DFT results

rev-vdW-DF2 predicts that Zr3HfS8 (R-3m, rhombohedral) has an electron band mass of 0.45 mₑ.
DFT-LDA gives Ga2SeS (P2/m, monoclinic) an electron band mass of 0.16 mₑ.
DFT-LDA gives calcium molybdate (P4/nbm, tetragonal) an electron band mass of 1.43 mₑ.
r2SCAN meta-GGA predicts that magnesium orthogermanate (P-3m1, trigonal) has an electron band mass of 0.40 mₑ.
HSE06+D3(BJ) predicts that GaInSe3 (C2/m, monoclinic) has an electron band mass of 0.16 mₑ.
HSEsol predicts that Al3In5O12 (Imm2) has an electron band mass of 0.27 mₑ.
WC gives GaAlAg2Cl2Br6 (P1, triclinic) an electron band mass of 0.54 mₑ.
DFT (PBEsol) predicts that GaCd2AgSe4 (I-42m, tetragonal) has an electron band mass of 0.04 mₑ.
DFT (PBEsol) gives Ti2HfSiO8 (Cmm2, orthorhombic) an electron band mass of 1.26 mₑ.
TASK gives InSbS (Cm, monoclinic) an electron band mass of 0.28 mₑ.
r2SCAN meta-GGA predicts that yttrium tantalate (I41md, tetragonal) has an electron band mass of 1.04 mₑ.
HSE06+D3(BJ) predicts that a nanosheet of Bi2Sb2S3Se3 (Pmc21, orthorhombic) (2-layer slab) has an electron band mass of 0.24 mₑ.